Calculated properties

formula & space group & theory & result \\
\hline
SrC6 & P63/mmc & DFT-r2SCAN & average atomic basin volume of strontium from Bader analysis 24.9 Å3; average atomic basin volume of carbon from Bader analysis 9.1 Å3 \\
intermetallic Y₄PdIn₃ & P4/mmm & DFT-r2SCAN & modulus of elasticity in shear 28.3 GPa; elastic modulus 74.6 GPa; Poisson coefficient 0.32; density 6.63 g/cm³; bulk modulus B 68.1 GPa; A^U 1.3 \\